Simulation summary

1. trigonal Cu-Al compound Cu2Al3 (P-3m1), biaxial ε∥ = -0.8%, (0001) plane: EAM (force field) volume per atom 15.8 A^3/atom